DFT results

iron iridium bromide (FeIrBr6) (#163) by r2SCAN+U+rVV10 -> largest magnetic moment from the spin density integrated over an atomic sphere 3.98 μB
C8H9BCuF6N4 (#125) by r2SCAN+rVV10 -> largest magnetic moment from the spin density integrated over an atomic sphere 0.66 μB
radium magnesium neptunium oxide (Ra2MgNpO6) (#225) by r2SCAN+U -> largest magnetic moment from the spin density integrated over an atomic sphere 1.06 μB
Rb2NpI2Cl4 (I4/mmm) by r2SCAN+U -> largest magnetic moment from the spin density integrated over an atomic sphere 2.90 μB
sodium rhenium fluoride (Na2ReF7) (#15) by DFT (r2SCAN) -> largest magnetic moment from the spin density integrated over an atomic sphere 0.98 μB
zirconium cobalt nickel silicide (Zr2CoNi3Si4) (#115) by DFT (r2SCAN) -> largest magnetic moment from the spin density integrated over an atomic sphere 1.05 μB
Hf3Ti4Sn2 intermetallic (#12) by DFT (r2SCAN) -> largest magnetic moment from the spin density integrated over an atomic sphere 0.73 μB
SrMoSiO5 (#15) by r2SCAN+U -> largest magnetic moment from the spin density integrated over an atomic sphere 1.07 μB, energy by which the best altermagnetic configuration is favored over the best non-altermagnetic one -107 meV per magnetic atom
Eu3Ag2In9 (Immm) by DFT (r2SCAN) -> largest magnetic moment from the spin density integrated over an atomic sphere 6.94 μB
strontium iron tungsten oxide (Sr3Fe2WO9) (#12) by r2SCAN+U -> largest magnetic moment from the spin density integrated over an atomic sphere 3.92 μB
lanthanum cobalt selenide (La2CoSe) (#63) by r2SCAN+rVV10 -> largest magnetic moment from the spin density integrated over an atomic sphere 1.67 μB
1T-LiVS2 by DFT (r2SCAN) -> largest magnetic moment from the spin density integrated over an atomic sphere 1.62 μB
lanthanum cobalt silicide (La2Co3Si5) (#72) by DFT (r2SCAN) -> largest magnetic moment from the spin density integrated over an atomic sphere 0.95 μB
MnRu2Zn intermetallic (#123) by DFT (r2SCAN) -> largest magnetic moment from the spin density integrated over an atomic sphere 3.16 μB
CrMnCo2 intermetallic (#139) by DFT (r2SCAN) -> largest magnetic moment from the spin density integrated over an atomic sphere 3.32 μB
Na2Mn(SO4)2 (#15) by r2SCAN+U -> largest magnetic moment from the spin density integrated over an atomic sphere 4.28 μB
CoSn(PO4)2 (P21/m) by r2SCAN+U -> largest magnetic moment from the spin density integrated over an atomic sphere 2.60 μB
CsMnPO3F3 (C2221) by r2SCAN+U -> largest magnetic moment from the spin density integrated over an atomic sphere 3.25 μB, splitting between spin-up and spin-down bands averaged over the top 1 eV of filled states 0.003 eV, splitting between spin-up and spin-down bands averaged over the bottom 1 eV of empty states 0.003 eV, energy by which the best altermagnetic configuration is favored over the best non-altermagnetic one 1.0 meV per magnetic atom
vanadium platinum antimonide (V6PtSb) (#200) by DFT (r2SCAN) -> largest magnetic moment from the spin density integrated over an atomic sphere 0.86 μB
francium nickel indium fluoride (FrNiInF6) (#74) by r2SCAN+U -> largest magnetic moment from the spin density integrated over an atomic sphere 1.74 μB, splitting between spin-up and spin-down bands averaged over the top 1 eV of filled states 0.012 eV, splitting between spin-up and spin-down bands averaged over the bottom 1 eV of empty states 0.048 eV, energy by which the best altermagnetic configuration is favored over the best non-altermagnetic one 0.4 meV per magnetic atom
Ti6AgIn5 intermetallic (#65) by DFT (r2SCAN) -> largest magnetic moment from the spin density integrated over an atomic sphere 1.09 μB, energy by which the best altermagnetic configuration is favored over the best non-altermagnetic one -45 meV per magnetic atom
indium vanadium chloride (In2V3Cl8) (#12) by r2SCAN+U+rVV10 -> largest magnetic moment from the spin density integrated over an atomic sphere 2.47 μB
uranium rhodium germanide (URh2Ge2) (#139) by DFT (r2SCAN) -> largest magnetic moment from the spin density integrated over an atomic sphere 2.49 μB
SrCo2SbN (#63) by DFT (r2SCAN) -> largest magnetic moment from the spin density integrated over an atomic sphere 1.33 μB
V4Ga3Al (Pm) by DFT (r2SCAN) -> largest magnetic moment from the spin density integrated over an atomic sphere 1.68 μB, energy by which the best altermagnetic configuration is favored over the best non-altermagnetic one -61 meV per magnetic atom
cobalt oxide (CoO2) (#12) by r2SCAN+U+rVV10 -> largest magnetic moment from the spin density integrated over an atomic sphere 1.04 μB, energy by which the best altermagnetic configuration is favored over the best non-altermagnetic one -18 meV per magnetic atom
C16H12Mn3N2O16 (#2) by r2SCAN+rVV10 -> largest magnetic moment from the spin density integrated over an atomic sphere 4.25 μB
potassium mercury palladium bromide (KHg2PdBr8) (#2) by r2SCAN+rVV10 -> largest magnetic moment from the spin density integrated over an atomic sphere 0.49 μB
MgAlCrO4 (Imma) by r2SCAN+U -> largest magnetic moment from the spin density integrated over an atomic sphere 2.44 μB, energy by which the best altermagnetic configuration is favored over the best non-altermagnetic one -1.2 meV per magnetic atom
Mo7Mn intermetallic (#166) by DFT (r2SCAN) -> largest magnetic moment from the spin density integrated over an atomic sphere 3.37 μB
titanium vanadium antimonide (TiV2Sb) (#131) by DFT (r2SCAN) -> largest magnetic moment from the spin density integrated over an atomic sphere 1.34 μB, energy by which the best altermagnetic configuration is favored over the best non-altermagnetic one -51 meV per magnetic atom
strontium manganese oxide (Sr4Mn3O10) (#139) by r2SCAN+U -> largest magnetic moment from the spin density integrated over an atomic sphere 2.54 μB